Simulation summary

SrLaO4 [Cm], +2.25% biaxial strain in the (100) plane | HSE | density of states within about 0.2 eV of the Fermi energy 0.432 states/eV per atom
Mg$_{2}$Ta$_{2}$Ti [#139] | mBEEF | density of states within about 0.2 eV of the Fermi energy 0.860 states/eV per atom
ordered Ir$_{3}$Si$_{0.5}$Ge$_{0.5}$ [#121] | DFT-LDA | density of states within about 0.2 eV of the Fermi energy 0.562 states/eV per atom
LaNi$_{2}$P$_{2}$ [#139] | optB88-vdW (remark: doubtful: it relaxed to a cell whose proportions differ from the given one's by over 8%) | density of states within about 0.2 eV of the Fermi energy 0.613 states/eV per atom
GaSnSbTe$_{4}$ [#160] | r²SCAN | density of states within about 0.2 eV of the Fermi energy 0.341 states/eV per atom
CaLiAs [I4/mmm] | PBEsol+D3(BJ) | density of states within about 0.2 eV of the Fermi energy 0.192 states/eV per atom
Au$_{2}$AgSb$_{2}$Sn [#115] | BEEF-vdW | density of states within about 0.2 eV of the Fermi energy 0.331 states/eV per atom
LaPtSi [#109], biaxially strained by -1.5% in the (001) plane | GGA-PBEsol | density of states within about 0.2 eV of the Fermi energy 0.630 states/eV per atom | direction-averaged in-plane stress σ$_{ip}$ (positive for tension) -2.337 GPa
ZrTiPd [#129], biaxially strained by -1.6% in the (001) plane | GGA-PBEsol | density of states within about 0.2 eV of the Fermi energy 0.945 states/eV per atom | energy relative to the unstrained structure 2.701 meV/atom | direction-averaged in-plane stress σ$_{ip}$ (positive for tension) -0.671 GPa
ZrNbAl$_{6}$ [#12] | TM | density of states within about 0.2 eV of the Fermi energy 0.286 states/eV per atom
HfAuMg$_{2}$ [#216] | r²SCAN | density of states within about 0.2 eV of the Fermi energy 0.439 states/eV per atom
V$_{2}$Ag$_{2}$C [#166] | r2SCAN+D3(BJ)-ATM | density of states within about 0.2 eV of the Fermi energy 0.697 states/eV per atom
Sr2Fe3O5 [Cmmm], on the lattice of Sr2Cu3O5 | PBEsol+U | density of states within about 0.2 eV of the Fermi energy 0.103 states/eV per atom | spin polarization around the Fermi energy 31.57 % | largest local magnetic moment (spin contribution) 3.711 μB
ordered BaAl$_{2}$Si$_{1.5}$Ge$_{0.5}$ [#115] | HISS+SOC | density of states within about 0.2 eV of the Fermi energy 0.281 states/eV per atom
TaRhAgCu [#216], at the lattice parameters of TaRhCoCu | AM05 | density of states within about 0.2 eV of the Fermi energy 0.836 states/eV per atom | Fermi-surface average of v$_{F}$ 2.864 10⁵ m/s
ordered ScSi$_{0.5}$Ge$_{0.5}$ [#38], +3.38% [010]/[001] shear strain | OFR2 | density of states within about 0.2 eV of the Fermi energy 0.499 states/eV per atom | Fermi-surface average of v$_{F}$ 4.437 10⁵ m/s | energy relative to the unstrained structure 4.083 meV/atom | shearing stress 2.091 GPa
HfSeTe [P3m1], at 3 GPa | BEEF-vdW | density of states within about 0.2 eV of the Fermi energy 0.246 states/eV per atom
Fe$_{3}$Co$_{4}$Ge$_{2}$ [#164] | PBEsol+SOC | density of states within about 0.2 eV of the Fermi energy 0.680 states/eV per atom | largest local magnetic moment (spin contribution) 2.752 μB | largest orbital moment magnitude on any atom 0.053 μB
Nb$_{4}$N$_{2}$SnS [#187], at the lattice parameters of Nb$_{4}$B$_{2}$SnS | HSE12+SOC | density of states within about 0.2 eV of the Fermi energy 0.558 states/eV per atom
PtCo$_{2}$Pd [#99] | r²SCAN (remark: doubtful: it relaxed to a cell whose proportions differ from the given one's by over 8%) | density of states within about 0.2 eV of the Fermi energy 0.792 states/eV per atom | Fermi-surface average of v$_{F}$ 3.894 10⁵ m/s | spin polarization around the Fermi energy -63.53 % | G$_{H}$ 82.03 GPa | E$_{VRH}$ 217.6 GPa | c$_{11}$ 325.7 GPa
ZrTa$_{2}$C [#65], (001) biaxial strain, ε$_{∥}$ = +2%, ε$_{⊥}$ = 0 | r²SCAN | density of states within about 0.2 eV of the Fermi energy 0.590 states/eV per atom | Fermi-surface average of v$_{F}$ 3.635 10⁵ m/s | energy relative to the unstrained structure 18.62 meV/atom | direction-averaged in-plane stress σ$_{ip}$ (positive for tension) 8.709 GPa
Sc$_{3}$FeO [#221], biaxially strained by -1% in the (111) plane | r2SCAN+rVV10 | density of states within about 0.2 eV of the Fermi energy 0.918 states/eV per atom | spin polarization around the Fermi energy 40.25 % | largest local magnetic moment (spin contribution) 2.838 μB | energy relative to the unstrained structure 2.188 meV/atom | direction-averaged in-plane stress σ$_{ip}$ (positive for tension) -2.286 GPa
TiCuAl$_{3}$ [#156] | r2SCAN+rVV10+SOC | density of states within about 0.2 eV of the Fermi energy 0.559 states/eV per atom
Mo$_{2}$Rh [#227] | rev-vdW-DF2 | density of states within about 0.2 eV of the Fermi energy 0.692 states/eV per atom
ZrNb2Te6 [P-31m] | HISS | density of states within about 0.2 eV of the Fermi energy 0.504 states/eV per atom
MgYAu$_{2}$Cd$_{2}$ [#164] | HSE12s | density of states within about 0.2 eV of the Fermi energy 0.416 states/eV per atom
CdPbPAs [#160] | OFR2 | density of states within about 0.2 eV of the Fermi energy 0.149 states/eV per atom
ZrTaNb2N4 [Pmm2] | HSE | density of states within about 0.2 eV of the Fermi energy 0.293 states/eV per atom
HfTaAlC [#187], at the lattice parameters of TiTaAlC | HSE | density of states within about 0.2 eV of the Fermi energy 0.224 states/eV per atom
In5Zn [Cmmm] | r2SCAN+SOC | density of states within about 0.2 eV of the Fermi energy 0.439 states/eV per atom
V$_{5}$Ru [#65], biaxially strained by -1.5% in the (100) plane | DFT-LDA | density of states within about 0.2 eV of the Fermi energy 0.907 states/eV per atom
Nb$_{2}$WMo$_{2}$ [#139] | vdW-DF-cx | density of states within about 0.2 eV of the Fermi energy 0.536 states/eV per atom